Computed values

Al4Sb2AsP (P-42m) was studied in LDA (remark: doubtful: it includes the strain energy of another functional's geometry), where its formation energy referenced to the P-43m phases of Al4As3P and Al4Sb3P equals 19.31 meV per atom.